DFT results

1. MnRb3Ge2O7 [C2/c, monoclinic]: r2SCAN largest local magnetic moment (spin contribution) 3.640 μB